crystal, symmetry, system, functional, remark, result
rhombohedral ordered In₀.₆Ga₀.₄P₀.₈Sb₀.₂, "R3m, #160", "(112̄0) slab, 6.2 Å film", N12-SX, -, E_vac − E_CBM 4.31 eV
Ta2Si, I4/mcm, "Au substituting for Si, 1 in 8", LDA, doubtful: it includes the strain energy of another functional's geometry, substitution energy 1.96 eV
rhombohedral MgSc₂Pd₄Sn, "R3̄m, #166", "(112̄0) slab, 9.1 Å film", WC, doubtful: it includes the strain energy of another functional's geometry, surface energy σ 1.39 J m-2
rhombohedral TiW₃, "R3̄m, #166", "(0001) slab, 3.7 Å film", PBEsol, doubtful, density of states within about 0.2 eV of the Fermi energy 0.935 states/eV per atom
monoclinic Ba₂CaAg₂S₄, "C2/m, #12", "neutral missing calcium atom, 36-atom cell, from the pure elements", PBEsol, -, E_f 6.09 eV
Hg2Zn5Se2Te5, P1, "Bi substituting for Hg (next to 4 Te), 1 in 4", PBEsol+D3(BJ), doubtful: it includes the strain energy of another functional's geometry, substitution energy 1.31 eV
rhombohedral ordered In₀.₅Ga₀.₅N, "R3m, #160", "neutral indium-on-gallium antisite, 28-atom cell, from the pure elements", PBEsol, -, E_f 0.90 eV
orthorhombic Fe₂Co₇Si₃, "Immm, #71", -, SevenNet-0 (machine-learned potential), -, heat of formation -0.36 eV atom⁻¹
rhombohedral Mg₄HfZr₃Cu₃AgIn₄, "R3m, #160", -, BEEF-vdW, doubtful: it includes the strain energy of another functional's geometry, ΔH_mix relative to Mg₄Hf₄Cu₃AgIn₄ (P4̄3m) and Mg₄Zr₄Cu₃AgIn₄ (P4̄3m) -0.859 meV atom⁻¹
hexagonal Hf₄GeC₂Bi, "P6̄m2, #187", "(112̄0) slab, 6.7 Å film", r2SCAN, -, surface energy σ 1.84 J m-2
monoclinic Y₃In₃Se₅S, "Cm, #8", -, PBEsol, -, mass per unit volume 5.336 g cm⁻³; mean distance to the closest neighbouring atom 2.868 Å; lattice constant a 6.970 Å; b lattice parameter 12.07 Å; lattice parameter c 8.027 Å; cell angle beta (conventional cell) 106.8 °
orthorhombic TaNbCo, "Fmmm, #69", -, HSE06, -, calculated Eg 0.00 eV
tetragonal Hf₂Ga₅, "P4/mbm, #127", -, PBEsol, -, heat of formation -0.35 eV atom⁻¹
FrK2H3, P-3m1, "(11-20) surface, 8.3 Å film", HSE06, -, calculated Eg 3.05 eV
hexagonal CaHSBr, "P6₃mc, #186", "(112̄0) slab, 6.5 Å film", HSE06, -, calculated Eg 4.83 eV
tetragonal Pt₅PbSi, "P4/mmm, #123", "neutral platinum-on-silicon antisite, 28-atom cell, from the pure elements", HSE06, doubtful: it includes the strain energy of another functional's geometry, E_f 4.63 eV
MgBe5NiO8, Immm, -, HSE06, doubtful: the cell and its end members may not have kept one structure, ΔH_mix relative to Mg₆NiO₈ (Fm3̄m) and Be₆NiO₈ (Fm3̄m) 55.19 meV atom⁻¹
triclinic TlMo₂O₂Cl₇, "P1̄, #2", -, LDA, -, calculated max. energy gap near EF 1.204 eV; calculated highest occupied to lowest unoccupied eigenvalue gap 0.263 eV
YNiGe3, Cmmm, "(100) surface, 6.1 Å film", r2SCAN, -, surface energy σ 1.25 J m-2
RbTlS5, Cm, "Te substituting for S (site 3 of 3), 1 in 20", optPBE-vdW, doubtful: it includes the strain energy of another functional's geometry, substitution energy 0.34 eV
trigonal Sr₅Nb₃VO₁₅, "P3m1, #156", -, PET-OMAD-S (machine-learned potential), -, volume 12.8 Å³/atom
orthorhombic PdAu₆In, "Fmmm, #69", -, PBEsol, -, volume 17.0 Å³/atom
tetragonal ZrIr₅P, "P4/mmm, #123", "neutral iridium-on-zirconium antisite, 28-atom cell, from the pure elements", r2SCAN+SOC, doubtful: it includes the strain energy of another functional's geometry, E_f 4.24 eV
monoclinic Bi₃Te₂Se₂, "C2/m, #12", "(110) slab, 12.5 Å film", BEEF-vdW, doubtful: it includes the strain energy of another functional's geometry, surface energy σ 0.29 J m-2